formula	symmetry	functional	C12 [GPa]	C13 [GPa]
Cr4Mn	I4/m	r2SCAN meta-GGA	20.7	14.1